Calculated properties

With DFT-LDA, we obtain for the (100) surface of NbW3C4 [Imm2] (7.4 Å film) a WF of 4.68 eV.
With r2SCAN meta-GGA, we obtain for the (100) surface of KHg2 [Imma] (7.6 Å film) a WF of 2.92 eV.
Calculations on the (11-20) surface of L11 CuNi [R-3m] (5.0 Å film) with DFT-LDA yield a WF of 4.86 eV.
Calculations on the (100) face of TaV [Cmmm] (t_film = 8.0 Å) with DFT (PBE) yield a WF of 3.71 eV.